Simulation summary

Formula & Space group & Case & Theory & Result \\
\hline
Ga3AlN4 & P3m1, no. 156 & +1.6% uniaxial strain along [0001] & DFT (r2SCAN) & directional harmonic mean hole mass ⟨1/mh*⟩⁻¹ 0.625 mₑ; E(ε) − E(0) 3.219 meV atom⁻¹; uniaxial stress σ (positive in tension) 5.931 GPa \\
Gd2Au2In & P4/mbm, no. 127 & - & HSE12s & magnetic moment per atom 2.99 μ_B/atom \\